DFT results

Calculations on an O vacancy in amorphous Al-Sn-Zn oxide (Al:Sn:Zn = 1:2:4) with DD-PBE0 (remark: a learned potential made the glass; not checked against measurements) yield a standard deviation over sites of the Fermi level at which charge states +2 and 0 have equal formation energy of 0.33 eV, a std. dev. of ε(+2/0) across sites, each charge state taken after any hop to lower energy of 0.27 eV and a SD over sites of the +2/0 charge transition level, without a site change between charge states of 0.33 eV.